Task: estimate the DFT-r2SCAN result for CuCd<sub>2</sub>GaSe<sub>4</sub> (copper cadmium gallium selenide) (I-4) (-1.2% biaxial strain in the (110) plane).
Answer: strain energy 2.153 meV per atom and mean in-plane stress σ<sub>∥</sub> (positive = tensile) -1.154 GPa

Task: estimate the SCAN result for ordered Ba<sub>0.5</sub>Ca<sub>0.5</sub>Au<sub>2</sub>Si<sub>2</sub> (Cmmm).
Answer: electronic density of states near the Fermi level (within about 0.2 eV) 0.338 states/eV per atom

In experiments on LiNbO3 (R3c), the formation enthalpy is -1338 kJ/mol, or -2.774 eV/atom.
Task: estimate the DFT-r2SCAN result for ferroelectric LN.
Answer: formation energy from the elements -2.86 eV atom⁻¹

Task: estimate the PET-OMat-S (machine-learned potential) result for Hf<sub>2</sub>ZrMoC<sub>4</sub> (hafnium zirconium molybdenum carbide) (Pmmm).
Answer: Hill-averaged shear modulus G<sub>H</sub> 173.3 GPa, isotropic Young's modulus in the Voigt–Reuss–Hill (VRH) scheme 422.1 GPa, Poisson's ratio (Voigt–Reuss–Hill average) 0.218, longitudinal wave velocity of the polycrystalline aggregate 6.853 km s⁻¹, v<sub>t</sub> (polycrystal) 4.116 km s⁻¹ and Θ<sub>D</sub> (elastic) 591.8 K

Q: What does DFT-HSE06 give for ordered CuIn<sub>0.5</sub>Ga<sub>0.5</sub>Se<sub>0.5</sub>S<sub>1.5</sub> (Cm)?
A: The electron effective mass is 0.15 m0.

Task: estimate the DFT-r2SCAN result for Sc<sub>3</sub>YAl<sub>2</sub>N<sub>6</sub> (scandium yttrium aluminum nitride) (P-3m1).
Answer: density 4.610 g cm⁻³, mean nearest-neighbor separation 2.191 angstrom, lattice constant a 3.137 angstrom, c 15.29 angstrom and mean bond length between the Y site and its 6 nearest neighbours 2.341 angstrom

Task: estimate the AK13 result for BeCdSe2 (Cm) (at 1 GPa).
Answer: calculated lowest direct band-gap energy E<sub>dir</sub> 2.979 eV

Task: estimate the DFT-HSE06 result for NaLi<sub>2</sub>Se<sub>8</sub>S (Imm2) (remark: doubtful: the cell and its end members may not have kept one structure).
Answer: ΔH<sub>mix</sub> relative to NaLi<sub>2</sub>Se<sub>9</sub> (Imm2) and NaLi<sub>2</sub>S<sub>9</sub> (Imm2) 16.85 meV per atom